Calculated properties

HSE06+D3 predicts that a two-dimensional structure of Hf3S4Se2 [P31m, no. 157] (4 layers thick) has a calculated lowest direct bandgap of 2.289 eV.
GGA-PBEsol predicts that the (010) surface of Sc3NO3 [P21/m] (6.3 Å film) has a calculated lowest direct bandgap of 2.666 eV.
HSE06 predicts that a (010)-oriented surface of ScAgF4 [P21/c, no. 14] (thickness t = 10.3 Å) has a calculated lowest direct bandgap of 4.377 eV.
HSE06 gives the (110) surface of Fr2KYBr6 [Fm-3m] (16.5 Å film) a calculated lowest direct bandgap of 5.043 eV.
r²SCAN predicts that the (11-20) surface of Hg3ZnTe4 [R3m] (9.1 Å film) has a calculated lowest direct bandgap of 1.164 eV.
GGA-PBEsol predicts that MgSO4 [I-4] has a calculated lowest direct bandgap of 5.666 eV.
HSE06 gives the (100) surface of Ba2CaB2S6 [C2/m] (9.9 Å film) a calculated lowest direct bandgap of 3.160 eV.
BLYP gives a (110)-oriented surface of MgZn2Te3 [Cmc21, no. 36] (thickness t = 12.8 Å) a calculated lowest direct bandgap of 2.112 eV.
HSE06 gives NaO2Cl [C2/c] a calculated lowest direct bandgap of 4.409 eV.
HISS predicts that a (110) film of RbK4F5 (about 11 Å thick ({321} on the underlying cubic axes)) has a calculated lowest direct bandgap of 6.855 eV.
LDA predicts that KCO2H [Cmcm, no. 63] has a calculated lowest direct bandgap of 3.599 eV.
N12-SX gives the (100) surface of Mg2C3 [C2/m] (14.0 Å film) a calculated lowest direct bandgap of 1.988 eV.
r²SCAN predicts that the (010) surface of Ge3Se2Te [P21/m] (10.1 Å film) has a calculated lowest direct bandgap of 0.685 eV.
GAM gives a (100)-oriented surface of InAsO4 [I41/amd, no. 141] (thickness t = 10.3 Å) a calculated lowest direct bandgap of 2.105 eV.
HSE06 gives a (010)-oriented surface of Bi2InS4I [C2/m, no. 12] (thickness t = 7.9 Å) a calculated lowest direct bandgap of 3.080 eV.
HISS+SOC predicts that a (11-20)-oriented surface of CsMgTlCl6 [P312, no. 149] (thickness t = 9.9 Å) has a calculated lowest direct bandgap of 3.764 eV.